Simulation summary

Formula & Theory & Remark & Result \\
\hline
amorphous 36.1Ga$_2$O$_3$-44.9ZnO-19WO$_3$ (mol%) & r2SCAN+rVV10 & a learned potential made the glass & 300 K min. thermal conductivity (Cahill-Pohl) 0.86 W/(m K); Cahill–Pohl κ$_{min}$(T → ∞) 0.95 W/(m K); longitudinal speed of sound 4.48 km/s; transverse sound speed c$_T$ 2.38 km/s \\
amorphous 66.7SiO$_2$-19.3K$_2$O-14P$_2$O$_5$ (mol%) & r2SCAN+rVV10 & a learned potential made the glass & constant-volume specific heat (harmonic approximation, 500 K) 0.917 J/(g K); constant-volume specific heat (harmonic approximation, 600 K) 0.970 J/(g K) \\
a-Ge$_{24}$Si$_{10}$Se$_{41}$Te$_{25}$ & r2SCAN+rVV10 & a learned potential made the glass; this method failed its lab check; its conductivities tend to be low & k$_{AF}$ (T = 600 K) 0.142 W/(m K) \\
a-Si$_{0.69}$Sr$_{0.31}$O$_{1.01}$N$_{0.454}$ & a learned potential & - & mass density (ρ) 3.282 g/cm^3; number density n 70.502 atoms/nm³; mean cation coordination number 4.921 \\
amorphous 53ZrO$_2$-47TiO$_2$ (mol%) & r2SCAN+rVV10 & a learned potential made the glass & optical dielectric constant 5.01; static permittivity ε$_s$ 25.4 \\
amorphous 75HfO$_2$-25Y$_2$O$_3$ (mol%) & r2SCAN+rVV10 & a learned potential made the glass & constant-volume specific heat (harmonic approximation, 100 K) 0.136 J/(g K); constant-volume specific heat (harmonic approximation, 150 K) 0.202 J/(g K); constant-volume specific heat (harmonic approximation, 200 K) 0.253 J/(g K); constant-volume specific heat (harmonic approximation, 250 K) 0.290 J/(g K); constant-volume specific heat (harmonic approximation, 300 K) 0.316 J/(g K); constant-volume specific heat (harmonic approximation, 400 K) 0.350 J/(g K) \\
a-Sb$_{41}$Te$_{32}$Se$_{27}$ & r2SCAN with HSE06's shift & a learned potential made the glass; this method failed a lab check: Tauc gap, between like materials & theoretical Tauc optical gap 0.915 eV \\
amorphous 39.3In$_2$O$_3$-31.6Ga$_2$O$_3$-29.1SnO$_2$ (mol%) & r2SCAN+rVV10 & a learned potential made the glass; this method failed its lab check; its conductivities tend to be low & k$_{AF}$ (T = 300 K) 0.780 W/(m K); coefficient of thermal diffusivity at 300 K 0.311 mm²/s \\
amorphous Co84B16 & r2SCAN & a learned potential made the glass & constant-volume specific heat (harmonic approximation, 500 K) 0.462 J/(g K); constant-volume specific heat (harmonic approximation, 600 K) 0.470 J/(g K) \\
amorphous Ni56Ta28P16 & r2SCAN & a learned potential made the glass & Kubo-Greenwood resistivity at 300 K 197 uOhm cm \\
amorphous 55.9HfO$_2$-16.1Ta$_2$O$_5$-19.9ZrO$_2$-8.1La$_2$O$_3$ (mol%) & r2SCAN & a learned potential made the glass & ε(0) 20.272 \\
a-Ge$_8$Se$_{60}$Te$_{32}$ & r2SCAN+rVV10 & a learned potential made the glass; this method failed its lab check; its conductivities tend to be low & k$_{AF}$ (T = 100 K) 0.127 W/(m K); k$_{AF}$ (T = 150 K) 0.132 W/(m K); k$_{AF}$ (T = 200 K) 0.134 W/(m K); k$_{AF}$ (T = 250 K) 0.135 W/(m K); k$_{AF}$ (T = 400 K) 0.136 W/(m K); k$_{AF}$ (T = 500 K) 0.136 W/(m K) \\